Simulation summary

Formula, Symmetry, System, Method, Remark, Energy of formation [eV]
HfPt3Se8, P-3m1, "neutral V_Se defect (site 4 of 4), 36-atom cell, μi = μi(pure element)", HSE06+D3(BJ), doubtful: it includes the strain energy of another functional's geometry, 2.53
La3Au3Zn8, P-1, "neutral Zn_La defect (17-fold site), 28-atom cell, μi = μi(pure element)", SG4, doubtful: it includes the strain energy of another functional's geometry, 2.74
ZrTa2Nb3, P4/mmm, "neutral V_Zr defect, 24-atom cell, μi = μi(pure element)", PBEsol, -, 3.13
In6P5As, Pm, "neutral As_P defect (site 3 of 5), 24-atom cell, μi = μi(pure element)", SCAN+rVV10, doubtful: it includes the strain energy of another functional's geometry, 0.03
ordered Hf0.6Ti0.4S0.8Se1.2, -, "neutral V_S defect (site 2 of 4) in a sheet, 30-atom cell, μi = μi(pure element)", rev-vdW-DF2, doubtful: it includes the strain energy of another functional's geometry, 3.07
YCu2Ga2, I4/mmm, "neutral Y-on-Ga antisite, 25-atom cell, from the pure elements", HSE06, doubtful: it includes the strain energy of another functional's geometry, 2.20
In4N2PAs, P3m1, "neutral N_P defect, 32-atom cell, μi = μi(pure element)", HSE06, doubtful: it includes the strain energy of another functional's geometry, 0.81
ordered Cd0.25Zn0.75Te, P1, "neutral Zn_Cd defect, 32-atom cell, μi = μi(pure element)", r²SCAN+SOC, doubtful: it includes the strain energy of another functional's geometry, -0.05
ordered Sr0.25Ca0.75Zn2, Cm, "neutral V_Zn defect (site 2 of 4), 36-atom cell, μi = μi(pure element)", LDA, doubtful: it includes the strain energy of another functional's geometry, 1.68
CaSc2Zn9, C2/m, "neutral Zn-on-Sc antisite, 36-atom cell, from the pure elements", PBEsol, -, 1.07
SnGe2N4, Fd-3m, "neutral N vacancy, 28-atom cell, from the pure elements", r²SCAN, -, 2.17
La2HfO5, Cmcm, "neutral H_i defect, 48-atom cell, μi = μi(pure element)", MS1, doubtful: it includes the strain energy of another functional's geometry, 1.79
KNa2ScBr6, R3, "neutral V_Na defect (site 2 of 2), 40-atom cell, μi = μi(pure element)", PET-OMat-S+D3(BJ) (machine-learned potential), -, 3.15
MnRuIrGa, R3m, "neutral V_Mn defect, 32-atom cell, μi = μi(pure element)", PBEsol, -, 1.88
BaCa3Al8, R3m, "neutral Al vacancy (site 3 of 4), 48-atom cell, from the pure elements", rVV10, doubtful: it includes the strain energy of another functional's geometry, 1.17
Hf2Mo3Si, P6_3/mmc, "neutral V_Mo defect, 36-atom cell, μi = μi(pure element)", PBEsol, -, 2.81
Hf6C3N2O, P-1, "neutral V_Hf defect (next to 3 C and 3 N), 36-atom cell, μi = μi(pure element)", PET-OMat-S (machine-learned potential), -, 4.34
Ge7Si5, Pm, "neutral Ge_Si defect (site 1 of 5), 24-atom host supercell, Ge-rich regime", PET-MAD-S 1.6 (machine-learned potential), -, 0.00
CaPt4P2, P42/mnm, "neutral P vacancy, 28-atom cell, from the pure elements", LDA, doubtful: it includes the strain energy of another functional's geometry, 2.28
Co3Ni3In2, Amm2, "neutral In-on-Ni antisite (site 1 of 2), 32-atom cell, from the pure elements", PBEsol, -, 0.81
Rh3Cu5, R-3m, "neutral V_Cu defect (site 3 of 3), 32-atom host supercell, Rh-rich regime", PBEsol, -, 1.50
CaMgTi2O6, R3, "neutral Ca vacancy, 40-atom cell, from the pure elements", SCAN, doubtful: it includes the strain energy of another functional's geometry, 10.13
Ni6ZnAl8, R-3, "neutral O_i defect, 60-atom cell, μi = μi(pure element)", SOGGA, doubtful: it includes the strain energy of another functional's geometry, -1.88
plutonia, Fm-3m, "neutral O_i defect, 24-atom host supercell, Pu-rich regime", PBEsol, -, 5.64
MgPb2SnTe4, P2/m, "neutral Mg_i defect, 32-atom cell, μi = μi(pure element)", HSE06, doubtful: it includes the strain energy of another functional's geometry, 1.08
Rh3Ni2, I4/mmm, "neutral V_Rh defect (next to 4 Ni and 8 Rh), 25-atom host supercell, Ni-rich regime", MACE-MPA-0 (machine-learned potential), -, 1.59
Sr3Si5, P31m, "neutral He interstitial, 24-atom cell, from the pure elements", r²SCAN, -, 0.39
CrGaAl2, I4/mmm, "neutral Ga_Cr defect, 32-atom cell, μi = μi(pure element)", LDA, doubtful: it includes the strain energy of another functional's geometry, 1.28
CaLaSe2, I4_1/amd, "neutral V_Ca defect, 32-atom cell, μi = μi(pure element)", PET-MAD-S 1.6 (machine-learned potential), -, 1.56
ordered Cd0.5Zn0.5In2O4, R3m, "neutral H_i defect, 28-atom cell, μi = μi(pure element)", HSE06, doubtful: it includes the strain energy of another functional's geometry, 0.34
LaScO3, P-6m2, "neutral La vacancy, 45-atom cell, from the pure elements", r²SCAN, -, 9.54
Ba3Sc2O7, I4/mmm, "neutral Ba_i defect, 24-atom cell, μi = μi(pure element)", r²SCAN, -, -2.70